DFT results

Task: estimate the GGA-PBEsol result for an In2AlGaP4(010) slab (Cm, no. 8) (d_slab = 10.1 Å).
Answer: calculated band gap 1.05 eV
In experiments on bulk Al0.25Ga0.25In0.5P (alloy, F-43m), the band gap is 2.25 eV (disordered alloy, at direct-indirect crossover composition).

Task: estimate the r²SCAN result for YInAl2O6 (R3, no. 146) (remark: doubtful: it includes the strain energy of another functional's geometry).
Answer: energy of mixing from InAlO3 and YAlO3 in the R32 structure -8.614 meV/atom